First-principles data

(11-20) AlZr surface in P-6m2, hexagonal, 6.1 Å thick film | vdW-DF | workfunction 2.81 eV
(001) ordered W0.5Mo0.5Si2 surface in I41/amd, tetragonal, 3.9 Å thick film | DFT (PBEsol) | workfunction 4.49 eV
(010) Nb2VSn surface in Ama2, orthorhombic, 3.7 Å thick film | DFT (PBE) | workfunction 4.60 eV
(10-10) LiTlGe surface in P63mc, hexagonal, 11.7 Å thick film | DFT (PBEsol) | workfunction 4.15 eV